Calculations on a (001) slab of KNi2Ge2 (potassium nickel germanide) [I4/mmm, no. 139] (no spin) with r2SCAN yield a work function of 1.32 eV.